DFT results

Zr2AlO [P63/mmc], on the lattice of Ti2AlO; GAM; electronic DOS in a window of about ±0.2 eV centered on the Fermi energy: 0.475 states/eV per atom
Al3CoTi4 [Cm, monoclinic], (001) plane strained biaxially by -1%; DFT (r2SCAN); electronic DOS in a window of about ±0.2 eV centered on the Fermi energy: 0.900 states/eV per atom; strain energy: 1.627 meV atom⁻¹; avg. in-plane stress (+ = tension): -1.561 GPa
V2CdSe4 [C2/m, monoclinic], keeping the MgV2Se4 lattice; DFT (PBEsol); electronic DOS in a window of about ±0.2 eV centered on the Fermi energy: 0.491 states/eV per atom
Au2SrBa3O [C2/m, monoclinic], +1% uniaxial deformation along [010], cell otherwise fixed; vdW-DF-cx; electronic DOS in a window of about ±0.2 eV centered on the Fermi energy: 0.745 states/eV per atom
Ge2C3 [Imma]; r2SCAN+D3(BJ); electronic DOS in a window of about ±0.2 eV centered on the Fermi energy: 0.250 states/eV per atom
AlInV4C2 [P-6m2, hexagonal], P = 6 GPa; DFT (r2SCAN); electronic DOS in a window of about ±0.2 eV centered on the Fermi energy: 0.592 states/eV per atom
SrSiS3 [Pm-3m, cubic]; WC; electronic DOS in a window of about ±0.2 eV centered on the Fermi energy: 0.397 states/eV per atom
WO2 [I41/amd]; DFT (LDA); electronic DOS in a window of about ±0.2 eV centered on the Fermi energy: 0.264 states/eV per atom; ΔE relative to the rutile structure: 114.8 meV atom⁻¹